Q: What does PBEsol give for PbPd2La (P4/mmm, No. 123) (remark: doubtful: the cell and its end members may not have kept one structure)?
A: The energy of mixing from LaPb3 and LaPd3 in the Pm-3m structure is 140.1 meV/atom.